DFT results

compound, system, method, greatest force pulling the SiH3 back [eV/Å], rise of the SiH3 at the greatest force [Å], angle of its flight from the normal (as the SiH3 comes clear) [degrees], kinetic energy of its lateral motion (as the SiH3 comes clear) [eV], kinetic energy of its rotation and vibration (as the SiH3 comes clear) [eV], kinetic energy of the slab (as the SiH3 comes clear) [eV]
"(111)-oriented Si slab with one Si-H bond per top atom, to which 3.5 HCl per nm² is then added", "recoil ejection of SiH3 from the surface, individual trajectory after a 3.985 eV surface-normal kick toward the vacuum on SiH3 as a whole, linked to the slab by 1 Si–Si bond, its Si located 0.89 Å below the uppermost atom, 1.15 nm² cell at 0 K", r2SCAN molecular dynamics, 2.13, 0.77, 6, 0.00, 0.00, 0.21